SevenNet-l3i5 (machine-learned potential) gives Ga3NiBa (space group I4mm) a lowest optical-branch frequency at the BZ center (negative for an imaginary mode) of 78.81 cm^-1.

GGA-PBEsol predicts that Cd replacing Ca in InPt2Ca (space group P6_3/mmc) (1-in-8 replacement) has a DOS within ~0.4 eV of EF of 0.400 states/eV per atom.

PET-MAD-S 1.6 (machine-learned potential) gives SrLiP(11-20) (space group P6_3/mmc) (slab thickness = 6.5 Å) a surface energy of 1.0 J/m^2.

PET-OMat-S (machine-learned potential) predicts that neutral Cu in an interstitial position in Mo3NbSSe7 (space group P3m1) (36-atom supercell, referenced to the pure elements) (remark: doubtful: it includes the strain energy of another functional's geometry) has a formation energy E_f of 0.5 eV.

GGA-PBEsol gives the (001) surface of Au4Cu2Zn3 (space group C2/m) (11.8 Å film) a computed bandgap of 0.0 eV.

TM predicts that Mn replacing Ni (site 2 of 3) in Al2Ni3PdHf2 (space group P-4m2) (1-in-12 replacement) has a DOS within ~0.4 eV of EF of 0.639 states/eV per atom.

HSE06 hybrid DFT predicts that ZnNi2Mn(100) (space group I4/mmm) (slab thickness = 5.6 Å) (remark: doubtful: it includes the strain energy of another functional's geometry) has a surface energy of 1.6 J/m^2.

PBEsol+D3(BJ) gives Si replacing N (site 1 of 2) in β-NaFeO2-type zinc germanium nitride (1-in-16 replacement) a total spin moment per cell of 0.999 μB and a largest local magnetic moment (spin contribution) of 0.198 μB.